Calculated properties

r2SCAN+rVV10 gives La2PbI2 in R-3m (biaxially strained by +0.5% in the (001) plane) a hole mass (harmonic mean over directions) of 0.626 m_e, an energy relative to the unstrained cell of 0.336 meV/atom and a mean in-plane stress, positive in tension of 0.319 GPa.

v2-sregTM gives SNF3 in Pnma (4 GPa) a hole mass (harmonic mean over directions) of 2.316 m_e.

r2SCAN meta-GGA gives HfTi7O16 in P1 (-2% uniaxial strain along [001]) a hole mass (harmonic mean over directions) of 1.633 m_e, an energy relative to the unstrained cell of 2.491 meV/atom and a uniaxial stress, positive in tension of -3.376 GPa.

r2SCAN+D3(BJ) gives B2S2O9 in C2 (at 3 GPa) a hole mass (harmonic mean over directions) of 2.310 m_e.